## AlCuPt2 (Pmmm)
SevenNet-0 (machine-learned potential) results
bulk modulus: 191 GPa